Calculated properties

| Compound | Symmetry | System | Functional | Result |
|---|---|---|---|---|
| NiIrSn₂(111) surface | Pnnm, orthorhombic | no spin | r²SCAN+rVV10 | work function φ 4.44 eV |
| RbRhS₂(10-17) surface | R-3m, rhombohedral | - | r²SCAN+rVV10 | surface energy per unit area 0.68 J/m2 |
| Co₂NiPt₃ | P-3m1, trigonal | - | DFT (r2SCAN) | cell volume per atom 13.4 Å3/atom |
| NaAlSiSe₄ | I-4, tetragonal | - | DFT (r2SCAN) | K_0 25 GPa |